Computed values

Within DFT-r2SCAN, the (001) Y2IrAgC surface (P4/mmm, no. 123) (terminated by IrAg over Y2C and, on the other side, terminated by Y2C over IrAg) is found to have an average surface energy of 2.08 J m⁻² and a mean direction-averaged surface stress (tensile positive) of 1.1 N/m.